We ran PBEsol on a (11-20)-oriented surface of Li4PCl (R-3m) (slab thickness = 4.2 Å) and found that its electron affinity χ is 2.20 eV. When the (100) surface of Nb2C (Pnma) (5.4 Å film) is calculated with PET-MAD-S 1.6 (machine-learned potential), the surface energy per unit area is 3.14 J/m2.